crystal  space group  system  theory  remark  ω_max(Γ) [cm-1]
orthorhombic GeSi2C2Sn  Imm2  -  PET-OMat-S (machine-learned potential)  without LO-TO splitting  843
trigonal CdZnS2  P3m1  -1.5% equibiaxial strain in (0001)  r2SCAN  without LO-TO splitting  347
cubic CaY  Pm-3m  under uniaxial strain of -1% in the [110] direction  PET-MAD-S 1.6 (machine-learned potential)  without LO-TO splitting  176
As2Te3  -  sheet  PBEsol  without LO-TO splitting  211